Compound  Symmetry  Case  Method  Result
ordered CoGe$_{0.5}$Si$_{0.5}$  P2$_{1}$  +3% biaxial strain in (001), no Poisson relaxation  GGA-PBEsol  average nearest-neighbour interatomic distance 2.339 angstrom; min. Si–1NN distance 2.307 angstrom; first-shell Si bond distance (max.) 2.856 angstrom
ordered Hf$_{0.5}$Zr$_{0.5}$C  R$\bar{3}$m  +1.12% shear, axes [1$\bar{1}$00] and [11$\bar{2}$0]  GGA-PBEsol  average nearest-neighbour interatomic distance 2.306 angstrom; min. C–1NN distance 2.300 angstrom; first-shell C bond distance (max.) 2.338 angstrom
Nb4CN3  R-3m  +1.5% shear strain between [0001] and [1-100]  GGA-PBEsol  average nearest-neighbour interatomic distance 2.175 angstrom; min. C–1NN distance 2.171 angstrom; first-shell C bond distance (max.) 2.176 angstrom
InN$_{2}$Y  Cm  +3.6% biaxial strain in (010), no Poisson relaxation  GGA-PBEsol  average nearest-neighbour interatomic distance 2.385 angstrom; min. Y–1NN distance 2.393 angstrom; first-shell Y bond distance (max.) 2.537 angstrom
S$_{2}$Se$_{2}$SnZr  P2/m  +3% biaxial strain in (100), no Poisson relaxation  PBE+D3(BJ)  average nearest-neighbour interatomic distance 2.644 angstrom; min. Se–1NN distance 2.707 angstrom; first-shell Se bond distance (max.) 2.769 angstrom
wurtzite cadmium(II) sulfide  -  +2% biaxial strain in (0001), no Poisson relaxation  GGA-PBEsol  average nearest-neighbour interatomic distance 2.559 angstrom; min. Cd–1NN distance 2.559 angstrom; first-shell Cd bond distance (max.) 2.561 angstrom
Mo$_{2}$SbTe$_{3}$  P3m1  in the Bi$_{2}$SbTe$_{3}$ lattice  PBE+D3(BJ)  average nearest-neighbour interatomic distance 2.798 angstrom; average first-shell bond length around the Mo site 2.778 angstrom
Ga$_{3}$PSb$_{2}$  I4/mmm  in the In$_{3}$PSb$_{2}$ lattice  GGA-PBE  average nearest-neighbour interatomic distance 2.606 angstrom; average of the 6 shortest interatomic distances from the Ga site 2.994 angstrom
VWS2Se2  -  sheet  GGA-PBE  average nearest-neighbour interatomic distance 2.425 angstrom; thickness excluding van der Waals radii 3.277 angstrom; cell parameter a 3.259 angstrom; b 5.650 angstrom; average of the 6 shortest interatomic distances from the V site 2.422 angstrom
C$_{4}$Cr$_{3}$NbTa$_{4}$  Pm  +3.6% shear, axes [001] and [010]  r²SCAN  average nearest-neighbour interatomic distance 2.055 angstrom; min. Cr–1NN distance 1.990 angstrom; first-shell Cr bond distance (max.) 2.057 angstrom
O$_{4}$RuTi  Cmmm  +3% biaxial strain in (100), no Poisson relaxation  GGA-PBE  average nearest-neighbour interatomic distance 2.002 angstrom; min. O–1NN distance 1.978 angstrom; first-shell O bond distance (max.) 2.096 angstrom
ordered Si$_{0.5}$Ge$_{0.5}$  P6$_{3}$mc  in the SiSn lattice  GGA-PBE  average nearest-neighbour interatomic distance 2.622 angstrom; average of the 4 shortest interatomic distances from the Ge site 2.628 angstrom